Within r2SCAN+rVV10, Ca2PaScBi4 (P2/m) is found to have an energy of formation of -0.8 eV per atom.
Within r2SCAN+rVV10, MnAgCsTe<sub>3</sub> (P2<sub>1</sub>/m) is found to have an energy of formation of -0.6 eV per atom.
FeMnSc<sub>2</sub>Ge<sub>2</sub> (Ibam) was studied in DFT (r2SCAN), where its energy of formation equals -0.6 eV per atom.
InSe<sub>3</sub> (P1) was studied in r2SCAN+rVV10, where its energy of formation equals -0.3 eV per atom.
Within DFT (r2SCAN), Sc2Co3Ni (R-3m) is found to have an energy of formation of -0.3 eV per atom.
Within DFT (r2SCAN), ZrCuGe (P4/nmm) is found to have an energy of formation of -0.6 eV per atom.
Ag<sub>2</sub>Ca<sub>5</sub>Sr<sub>2</sub> (Cmce) was studied in DFT (r2SCAN), where its energy of formation equals -0.1 eV per atom.
GaMgLa<sub>6</sub> (I4/mmm) was studied in DFT (r2SCAN), where its energy of formation equals -0.2 eV per atom.
Within DFT (r2SCAN), Mg<sub>2</sub>GeO<sub>4</sub> (Fddd) is found to have an energy of formation of -2.4 eV per atom.
Within DFT (r2SCAN), NiScS2 (P3m1) is found to have an energy of formation of -1.4 eV per atom.
Within DFT (r2SCAN), Ag3RhCl2F6 (C2/m) is found to have an energy of formation of -1.3 eV per atom.
Within DFT (r2SCAN), BaPtUO6 (P-31c) is found to have an energy of formation of -2.4 eV per atom.
NiIr2Te4 (Fd-3m) was studied in DFT (r2SCAN), where its energy of formation equals -0.3 eV per atom.
CoIr5 (Cmmm) was studied in DFT (r2SCAN), where its energy of formation equals 0.0 eV per atom.
LaPd2Al (P63/mmc) was studied in DFT (r2SCAN), where its energy of formation equals -0.9 eV per atom.
AlCrHf<sub>2</sub> (P4/mmm) was studied in DFT (r2SCAN), where its energy of formation equals -0.1 eV per atom.